Simulation summary

r2SCAN+rVV10 gives a-O-Hf-Si (16.7 at.% Hf and 16.7 at.% Si, balance O) (remark: a learned potential made the glass) a harmonic heat capacity (500 K) of 0.462 J/(g K) and a harmonic heat capacity (600 K) of 0.485 J/(g K).
r2SCAN+rVV10 gives a-Si0.63Li0.25Na0.12O1.45 (remark: a learned potential made the glass) a harmonic heat capacity (500 K) of 1.09 J/(g K) and a harmonic heat capacity (600 K) of 1.15 J/(g K).